formula, space group, case, functional, remark, result
monoclinic hafnium dioxide, P2_1/c, "complex of W incorporated on the Hf sublattice and Si incorporated on the Hf sublattice, μ_tot(q = 0) = 2 μB, μ_tot(q = -1) = 1 μB, q = 0 in a metastable atomic configuration", DD-r2SCAN, may be a broken-symmetry spin state, mass-weighted displacement ΔQ between the charge states (0/-1) 1.48 amu^½ Å; largest displacement of an atom between the charge states (0/-1) 0.12 Å
"hydroxylated α-cristobalite SiO2(101) (4.9 OH/nm², single silanols)", -, "etch step (*O)3Si(NH2) + HCl(g) → (*O)3SiCl + NH3(g) (HCl replacing NH2), simulation box with 1.63 nm² in-plane area", transition-state theory on HSE06-D3(BJ)//r2SCAN+rVV10 with a CCSD(T) cluster correction, r2SCAN+rVV10 missed its lab check on barriers; a higher saddle may lie on the way; the saddle covers only a later part of the step, "log10 of the rate of crossing the barrier in s⁻¹ (from the gas at 1 Torr, per free site, 25 °C) -0.1; log10 of the rate of crossing the barrier in s⁻¹ (from the gas at 1 Torr, per free site, 250 °C) 1.1; log10 of the rate of crossing the barrier in s⁻¹ (from the gas at 1 Torr, per free site, 600 °C) 1.8; log10 of the rate constant of crossing the barrier in s⁻¹ (from the adsorbed state, 25 °C) 1.4; log10 of the rate constant of crossing the barrier in s⁻¹ (from the adsorbed state, 250 °C) 6.6; log10 of the rate constant of crossing the barrier in s⁻¹ (from the adsorbed state, 600 °C) 9.4"
amorphous Al2O3 on an amorphous InGaZn4O7 substrate, -, "O atom (bonded to 1 H at 0.99 Å, 1 Zn at 1.97 Å and 1 In at 2.16 Å; bonded to the added H; 6.3 Å into the amorphous InGaZn4O7 from the interface) at N on O's site with added H (charge +3; spin moment 1 μB; 5.8 Å into the amorphous InGaZn4O7 from the interface) in a stack", HSE06 ΔSCF, atoms' shifts narrowly missed their lab check; one small model of the interface; the mean of any spin-split line; includes a wider rearrangement of the stack; atoms move off their sites, core-level O 1s binding-energy shift (relative to the same atom without the defect) 2.20 eV
Zn(C2H5)2 on Me-amd-precovered Ir(111) (2.5 Me-amd/nm²), -, "1.61 nm² cell, Me-amd: N,N'-dimethylacetamidinate", RPBE//rev-vdW-DF2, the same calculation in rev-vdW-DF2 missed its lab check on clean surfaces; an adsorbed state may be short-lived, adsorption energy (negative if bound) 1.03 eV